Computed values

GeSi7C8 (space group R3m), +1.6% (0001) biaxial strain, out-of-plane dimension fixed; r2SCAN+rVV10; effective mass of electrons 0.44 mₑ
scandium monophosphide (ScP) (space group F-43m); GGA-PBEsol (remark: without LO-TO splitting); ω_max(Γ) 321 cm-1
NbWCN (space group Pmm2), -1.5% biaxial strain in the (010) plane; r²SCAN; density of states N(E) averaged over approximately EF ± 0.2 eV 0.103 states/eV per atom; E(ε) − E(0) 12.74 meV atom⁻¹; average in-plane stress (tensile positive) -12.93 GPa
Pb2HfZrO6 (space group Amm2), pressurized to 12 GPa; LDA; calculated VBM–CBM gap 2.53 eV